First-principles data

With DFT (r2SCAN), we obtain for a defect pair of an interstitial oxygen atom and a substitutional nitrogen dopant in alpha-Ge (at the measured lattice, charge +1, Cs symmetry, atom: the defect's N, with 4 Ge as neighbours) a highest single-atom vibrational wavenumber with all other atoms frozen of 507 1/cm, a ν̃_E (intermediate-stiffness axis, all other atoms fixed) of 388 1/cm and an Einstein wavenumber along the softest principal axis (all other atoms fixed) of 348 1/cm.